{"compound": "MoTe₄Br", "space_group": "P1̄, triclinic", "method": "r²SCAN", "average electron effective mass [m0]": 0.50}
{"compound": "LuCuS2", "space_group": "Pnma", "method": "r²SCAN+D4", "total magnetic moment per atom [μ_B/atom]": 0.0}
{"compound": "Li2ZrF6", "space_group": "P-31m", "method": "HSE06, of the electrons alone, at long wavelengths", "birefringence": 0.010, "refractive index n": 1.470}
{"compound": "PbLaBS₄", "space_group": "P2₁, monoclinic", "method": "r²SCAN", "density [g/cm^3]": 5.09, "E_coh per atom [eV per atom]": 4.80}